First-principles data

## TlYTe4 (space group P4/nbm)
Boltzmann equation in r2SCAN results
relative coherence contribution to the lattice thermal conductivity at 300 K (BTE, r2SCAN): 14.51 %
anisotropy factor κ_lat(max)/κ_lat(min) at T = 300 K from the BTE with the r2SCAN meta-GGA: 3.10
worst-direction phonon thermal conductivity k_ph at 300 K (Boltzmann transport, r2SCAN): 0.25 W/m·K
average relative linewidth ⟨Γ/ω⟩ at 300 K from the r2SCAN phonon Boltzmann equation: 4.17 %
r2SCAN direction-averaged lattice thermal conductivity κ_L at 300 K: 0.60 W/m·K